Calculated properties

- AlH2I(ads) on Mo(110): RPBE//rev-vdW-DF2 (remark: the same calculation in rev-vdW-DF2 missed its lab check on binding energies; a bond is so stretched that an adsorbate may be little more than its pieces) Gibbs adsorption energy within the harmonic approximation at 200 °C and 10 Pa -1.54 eV, Gibbs adsorption energy within the harmonic approximation at 300 °C and 10 Pa -1.29 eV, Gibbs adsorption energy within the harmonic approximation at 400 °C and 10 Pa -1.04 eV
- CH3CH2CH3 adsorbed on Si-terminated hexagonal MoSi2(10-11): optB88-vdW//rev-vdW-DF2 (remark: the same calculation in rev-vdW-DF2 missed its lab check on binding energies) Gibbs adsorption energy within the harmonic approximation at 200 °C and 10 Pa 0.66 eV, Gibbs adsorption energy within the harmonic approximation at 300 °C and 10 Pa 0.87 eV, Gibbs adsorption energy within the harmonic approximation at 400 °C and 10 Pa 1.07 eV